{"formula": "Nb3VSi2Sn2", "sg": "P-6m2", "xc": "r2SCAN", "volumetric mass density [g/cm^3]": 6.986, "average nearest-neighbor distance [Å]": 2.555, "a [Å]": 3.626, "c-axis length [Å]": 26.02, "average distance from the V site to its 3 nearest neighbors [Å]": 2.398}
{"formula": "NiCo4RuTa4", "sg": "P4/mmm", "xc": "PBEsol", "volumetric mass density [g/cm^3]": 13.74, "average nearest-neighbor distance [Å]": 2.576, "a [Å]": 3.074, "c-axis length [Å]": 14.31, "average distance from the Ta site to its 14 nearest neighbors [Å]": 2.802}
{"formula": "alpha-Zn3P2", "sg": "P42/nmc", "case": "at 5 GPa", "xc": "r2SCAN", "electron effective mass m* [m_0]": 0.23}
{"formula": "L12 Pd3Y", "sg": "Pm-3m", "xc": "PET-OMAD-S (machine-learned potential)", "remark": "without LO-TO splitting", "highest phonon wavenumber at q = 0 (without LO–TO splitting) [1/cm]": 192}
{"formula": "AlV2N", "sg": "P63/mmc", "xc": "r²SCAN+rVV10", "enthalpy of formation [eV per atom]": -0.9}
{"formula": "ZnCsP", "sg": "P-6m2", "xc": "r²SCAN+D3(BJ)+SOC", "remark": "doubtful", "directional harmonic mean hole mass ⟨1/m_h*⟩⁻¹ [m_0]": 0.262}
{"formula": "rutile-type nickelous fluoride", "xc": "LAK", "net spin moment [μB/atom]": 0.0}
{"formula": "Pd2CuSn", "sg": "P4/mmm", "xc": "HSEsol", "Debye temperature from elastic constants [K]": 307.2}
{"formula": "Hf3Ta2C3N2", "sg": "I4/mmm", "xc": "N12", "mean density of states in a window of roughly ±0.2 eV centred on E_F [states/eV per atom]": 0.300}
{"formula": "Ni3Sn-type SnMn3", "xc": "HSE06", "polycrystalline shear wave velocity [km s⁻¹]": 2.541, "Debye temperature from elastic constants [K]": 317.4}
{"formula": "AuSbSe", "sg": "C2/m", "case": "pressure: 4 GPa", "xc": "BEEF-vdW", "cell volume per atom [Å3/atom]": 25}
{"formula": "LiLa2NbO6", "sg": "P21/c", "case": "-2.4% biaxial strain in the (001) plane", "xc": "r2SCAN", "strain energy E_s [meV atom⁻¹]": 8.704, "mean in-plane normal stress in the tension-positive convention [GPa]": -4.396}
{"formula": "ScAsTe", "sg": "P4/nmm", "xc": "PET-OMAD-S (machine-learned potential)", "cell volume per atom [Å3/atom]": 21}
{"formula": "Cd6S2SeTe3", "sg": "Cm", "case": "(001)-plane biaxial strain: +2%", "xc": "AM05", "electron effective mass m* [m_0]": 0.06}
{"formula": "AlIn4P4Sb", "sg": "Imm2", "case": "(001)-plane biaxial strain: -3%", "xc": "PBEsol", "remark": "doubtful", "k at 589 nm": 0.473}
{"formula": "RhCrZr2", "sg": "Cmmm", "xc": "BEEF-vdW", "mean density of states in a window of roughly ±0.2 eV centred on E_F [states/eV per atom]": 0.911, "spin polarization near the Fermi level [%]": -58.74, "highest spin magnetic moment among all atomic sites [μ_B]": 1.143}
{"formula": "S", "sg": "I4/mmm", "case": "at 1 GPa", "experiment": "S (Fddd) at ambient pressure: band gap = 2.5 eV", "xc": "LDA", "theoretical E_gap [eV]": 0.0}
{"formula": "GaInPSb", "sg": "R3m", "case": "lattice parameters set to InAlPSb values", "xc": "r2SCAN", "average nearest-neighbor distance [Å]": 2.556, "average distance from the Ga site to its 4 nearest neighbors [Å]": 2.525}
{"formula": "GaNi5P", "sg": "P4/mmm", "xc": "LDA", "cell volume per atom [Å3/atom]": 11}
{"formula": "Ta2Sc3Y3O14", "sg": "C2", "xc": "MACE-MPA-0 (machine-learned potential)", "minimum optical phonon frequency ω_min at the Γ point (imaginary modes negative) [1/cm]": -91.15}
{"formula": "NbHf2Sb", "sg": "Ama2", "xc": "PET-OMAD-S (machine-learned potential)", "cell volume per atom [Å3/atom]": 20}
{"formula": "Ga3Y", "sg": "I4/mmm", "xc": "TM", "mean density of states in a window of roughly ±0.4 eV centred on E_F [states/eV per atom]": 0.494}
{"formula": "Sn3TaSe8", "sg": "P-3m1", "xc": "r²SCAN+D3(BJ)", "mean density of states in a window of roughly ±0.4 eV centred on E_F [states/eV per atom]": 0.207}
{"formula": "AuHfSi2", "sg": "P4/nmm", "xc": "BLYP", "cell volume per atom [Å3/atom]": 18}